{"formula": "cyclo[C(CHCH3)CHCHCHCHCH] adsorbed on Mo(110)", "xc": "rev-vdW-DF2", "shortest bond from adsorbate H to surface Mo [Å]": 2.14, "shortest bond from adsorbate C to surface Mo [Å]": 2.15, "longest C-C bond length within the adsorbate [Å]": 1.52}